| Formula | Space group | System | Functional | Remark | Result |
|---|---|---|---|---|---|
| a-Ga-Zn-O (cation ratio Ga:Zn = 2:1) | - | O atom (bonded to 2 Ga and 1 Zn; 3.26 Å from the defect) at an O vacancy holding one H (charge -1; as H on metal; the missing O was bonded to 2 Ga and 1 Zn; nearest metals Ga at 1.8 Å, Ga at 1.9 Å, Ga at 3.1 Å, Ga at 3.1 Å and Zn at 3.3 Å) | r2SCAN | such values missed their lab check; a learned potential made the glass; metals trap two of the electrons | ¹⁷O quadrupole coupling constant (C_Q) 5.40 MHz; EFG asymmetry parameter η 0.85 |
| near-interface O interstitial in HfO2/Si(001) | - | 0.6 Å into the Si from interface 1, the upper (001) face of Si against HfO2, bonded to 2 Si at charge 0, bonded to 1 Hf + 1 Si at charge -2 | TASK | one site in one model; shallow levels aren't counted | most stable charge state over the full Si bandgap 0.00 e |
| β-Si3N4 | - | (Ti_{Si} + V_{N}) complex, at the N site with 3 Si neighbors (average distance 1.74 Å), spin moment 1 μB in the -2 charge state and 2 μB in the -3 charge state | HSE06 | the spin is unsure; such values missed their lab check | lattice relaxation energy in charge state -2, starting from the relaxed structure of charge state -3 0.68 eV; HR factor, q = -2, starting at the q = -3 geometry 11; effective phonon energy ħΩ in charge state -2, along the -2/-3 configuration coordinate 50 meV; lattice relaxation energy in charge state -3, starting from the relaxed structure of charge state -2 0.63 eV; HR factor, q = -3, starting at the q = -2 geometry 10; effective phonon energy ħΩ in charge state -3, along the -2/-3 configuration coordinate 49 meV |
| O-vacancy defect close to the Al2O3-on-InP(001) interface (InP termination: In) | - | 4.6 Å into the amorphous Al2O3 from interface 1, the upper cation-terminated (001) face of InP against Al2O3, at a site bonded to 3 Al, Fermi level at the VBM of InP, against O2 molecules | HISS | one site in one model; a charge may be bound only by the small cell; a lower structure may be missing; not checked against measurements | E_f (q = +2) 0.50 eV |
| amorphous multicomponent oxide with In, Ga and Zn cations in a mole ratio of 5:1:3 | - | In atom (bonded to 5 O and 1 H; to 5 O without the defect; 1.96 Å from the defect) at interstitial H (charge -1; as H on metal; nearest metals In at 2.0 Å, In at 2.0 Å, Zn at 2.6 Å, Zn at 3.0 Å and Ga at 3.2 Å) | HSE06 on r²SCAN geometries | such values missed their lab check, which had only other elements; a learned potential made the glass; usually not the lowest form at this charge | ¹¹⁵In quadrupole coupling C_Q (eQV_zz/h) 165 MHz |
| elementary step Ru(C2H5)Cp(CO)2* → Ru(C2H4)Cp(CO)2* + H* on the Ru(0001) surface precovered with 5.0 C2H5 species per nm² | - | slab area 1.59 × 10⁻¹⁴ cm² per cell | optB88-vdW//rev-vdW-DF2 | the same calculation in rev-vdW-DF2 missed its lab check on clean surfaces' barriers; the layer rearranges into a higher form than its reference, and a lower one may exist; the search may have missed a lower arrangement of the layer; any barrier to entering the layer is left out | energy of the activated complex relative to the reactant in the gas phase -0.10 eV |
| SiO2/4H-SiC(11-20) | - | C atom (bonded to 1 O at 1.46 Å and 3 Si at 1.82 to 1.93 Å; 2.6 Å from the defect's centre; 0.8 Å into the 4H-SiC from the interface) at N on C's site with added H (charge +2; 0.5 Å into the 4H-SiC from the interface) in a stack | HSE06 ΔSCF | atoms' shifts narrowly missed their lab check; one small model of the interface | C 1s core-level shift relative to the same atom in the defect-free structure 1.44 eV |
| tetragonal HfSiO4 | I4_1/amd | (N_{O} + Ti_{Hf}) complex, charge 0, spin 1/2, about Cs symmetry, nucleus: Si with 3 O at 1.62 to 1.63 Å and 1 N at 1.73 Å, 1.73 Å from the atom with the most spin | r²SCAN on HSE06 geometries | the isotropic part lacks core polarization | ²⁹Si isotropic hyperfine coupling constant 34.1 MHz; axial spin-dipolar term b of the ²⁹Si A-tensor (A∥ = a_iso + 2b) 1.04 MHz |
| monoclinic HfO2 | P2_1/c | Li_{Hf}, charge -1, C1 symmetry, local vibrational mode: the only one, mainly a stretch of O-O | r2SCAN | may lie within the host's longitudinal optical band | fractional contribution to the kinetic energy of the mode from one oxygen atom located 1.49 Å from the defect oxygen 0.51; proportion of the vibrational mode's kinetic energy localised on the oxygen of the defect 0.49 |
| amorphous multicomponent oxide with In, Ga and Zn cations in a mole ratio of 10:1:1 | - | O atom (bonded to 3 In and 1 Zn; 3.51 Å from the defect) at interstitial H (charge -1; as a hydroxyl; nearest metals Ga at 2.7 Å, Zn at 2.7 Å, In at 2.8 Å, In at 3.0 Å and In at 3.2 Å) | r2SCAN | not checked against measurements; a learned potential made the glass; it may ionize in a larger cell; metals trap two of the electrons, and in HSE06 such forms are almost never as stable as charge +1; includes a lasting rearrangement of the glass; without the cell's charged background, about 0.2 eV higher per unit of positive charge; with the core hole its sign may differ | initial-state ΔBE(O 1s) vs. the O mean in the defect-free film 0.46 eV; initial-state O 1s core-level binding energy shift relative to the same atom in the defect-free structure -0.32 eV |
| a-In-Ga-O (cation ratio In:Ga = 1:5) | - | O atom (neighbours Ga at 1.88 Å (which has 4 O), Ga at 1.88 Å (4 O), Ga at 1.94 Å (4 O); 2.22 Å from the defect) at an O vacancy (charge +2; the missing O was bonded to 2 In and 2 Ga; nearest metals Ga at 1.7 Å, Ga at 2.2 Å, In at 2.5 Å, In at 2.9 Å and Ga at 3.1 Å) | r²SCAN with a full core hole | such values missed their lab check; a learned potential made the glass; includes a lasting rearrangement of the glass | change in oxygen K-edge X-ray absorption onset energy from that of the same atom without the defect 0.63 eV; change in oxygen K-edge X-ray absorption centroid energy from that of the same atom without the defect -0.04 eV |
| a free-standing (010) film of 4 cation layers cut from polar orthorhombic (Pca21) ZrO2 | - | polar axis c, bare | one-shot HSE06 on r²SCAN+rVV10 orbitals and geometries | not checked against measurements; it may have no barrier to the lower form; only metastable | surface energy γ (mean of both faces) 1.7 J/m²; ΔE vs. bulk monoclinic (P21/c) 785.4 meV per cation |
| orthorhombic Si2N2O | Cmc2_1 | Bi_{Si}, spin-polarized, total moment 1 μB at charge state 0 and 0 μB at charge state -1 | r2SCAN | such values missed their lab check | lattice relaxation energy in charge state 0, starting from the relaxed structure of charge state -1 0.97 eV; HR factor, q = 0, starting at the q = -1 geometry 48; effective phonon energy ħΩ in charge state 0, along the 0/-1 configuration coordinate 16 meV; lattice relaxation energy in charge state -1, starting from the relaxed structure of charge state 0 1.04 eV; HR factor, q = -1, starting at the q = 0 geometry 39; effective phonon energy ħΩ in charge state -1, along the 0/-1 configuration coordinate 21 meV |
| Si-doped antipolar orthorhombic Pbca Hf0.25Zr0.75O2 with 6.25% of the cation sites occupied by Si | - | zero external stress, random alloy modelled by one Zr23Hf7Si2O64 SQS | PBEsol | not checked against measurements | pseudocubic lattice parameter, shortest axis 4.998 angstrom; second-longest pseudocubic lattice parameter 5.061 angstrom; long-axis lattice parameter of the pseudocubic cell 5.201 angstrom |
| bare rutile SnO2(110) | - | ordered monolayer of the amine C12H27N (R-NH2 → RNH2*, R = dodecyl), 3.11 molecules per nm², 2 per cell | BEEF-vdW on rev-vdW-DF2 geometries | this kind of calculation missed its lab check; sensitive to the slab's thickness; such changes were mostly too negative | work function shift ΔΦ on coating (vacuum-level step, excluding band bending) -2.44 eV |
| InP | - | (Se_{P} + V_{In}) complex, ground-state configuration in each charge state | DD-r²SCAN | - | ΔV_rel (q = -2, E_F = E_V) -14.9 Å³; trace of the relaxation volume tensor for q = -2, E_F at the CBM -43.0 Å³; formation energy shift per percent of tensile biaxial (001) strain, q = -2, at E_F = E_V 60 meV/%; ∂E_form/∂ε for [110] uniaxial loading with free lateral relaxation, tensile strain positive, charge -2, Fermi energy at the VBM 30 meV/% |